* AuRhSr4 (space group P4/mmm): r2SCAN resistivity times mean free path along worst axis 84.3 ×10⁻¹⁶ Ω m²
* CrV3Nb2 (space group R-3m): r2SCAN resistivity times mean free path along worst axis 21.8 ×10⁻¹⁶ Ω m²
* TiBiS2 (space group R-3m): r2SCAN resistivity times mean free path along worst axis 17.8 ×10⁻¹⁶ Ω m²
* Pd3Mg2As2 (space group C2/m): r2SCAN resistivity times mean free path along worst axis 26.8 ×10⁻¹⁶ Ω m²
* MnVTa2 (space group P4/mmm): r2SCAN resistivity times mean free path along worst axis 11.0 ×10⁻¹⁶ Ω m²
* InAu3Ca4 (space group Pmm2): r2SCAN resistivity times mean free path along worst axis 33.2 ×10⁻¹⁶ Ω m²
* Sn2Co4CaGe4 (space group I-42m): r2SCAN resistivity times mean free path along worst axis 44.3 ×10⁻¹⁶ Ω m²
* Al2PtHf2 (space group P4/mbm): r2SCAN resistivity times mean free path along worst axis 34.4 ×10⁻¹⁶ Ω m²
* PtPdSr2N2 (space group Pmmm): r2SCAN resistivity times mean free path along worst axis 495 ×10⁻¹⁶ Ω m²
* PtCu4Si (space group C2/m): r2SCAN resistivity times mean free path along worst axis 12.4 ×10⁻¹⁶ Ω m²
* YLaS2 (space group R3m): r2SCAN resistivity times mean free path along worst axis 68.6 ×10⁻¹⁶ Ω m²
* Sc2MgZr2 (space group P-3m1): r2SCAN resistivity times mean free path along worst axis 164 ×10⁻¹⁶ Ω m²
* Bi2La3Se (space group P-3m1): r2SCAN+rVV10 resistivity times mean free path along worst axis 55.4 ×10⁻¹⁶ Ω m²
* Sc4PSe3 (space group I4/mmm): r2SCAN resistivity times mean free path along worst axis 48.7 ×10⁻¹⁶ Ω m²
* LaPt4Ga2Al (space group R-3m): r2SCAN resistivity times mean free path along worst axis 51.9 ×10⁻¹⁶ Ω m²
* Hf6ScN (space group C2/c): r2SCAN resistivity times mean free path along worst axis 37.7 ×10⁻¹⁶ Ω m²
* Ir9Ru2Fe (space group P4/mmm): r2SCAN resistivity times mean free path along worst axis 12.7 ×10⁻¹⁶ Ω m²
* Ag3MnSc4 (space group P4/mmm): r2SCAN resistivity times mean free path along worst axis 48.8 ×10⁻¹⁶ Ω m²
* Al4Ni15Sc (space group P4/mmm): r2SCAN resistivity times mean free path along worst axis 26.1 ×10⁻¹⁶ Ω m², spin polarisation of current 1 %
* Pa3Pd2Si4 (space group C2/m): r2SCAN resistivity times mean free path along worst axis 38.3 ×10⁻¹⁶ Ω m²
* Y3Co4B4N3 (space group I4/mmm): r2SCAN resistivity times mean free path along worst axis 83.7 ×10⁻¹⁶ Ω m²
* Ag5CuCa6 (space group Cmmm): r2SCAN resistivity times mean free path along worst axis 10.1 ×10⁻¹⁶ Ω m²
* Ba7Bi2SbO2 (space group I4/mmm): r2SCAN+rVV10 resistivity times mean free path along worst axis 124 ×10⁻¹⁶ Ω m²
* AlWB4 (space group Immm): r2SCAN resistivity times mean free path along worst axis 11.5 ×10⁻¹⁶ Ω m²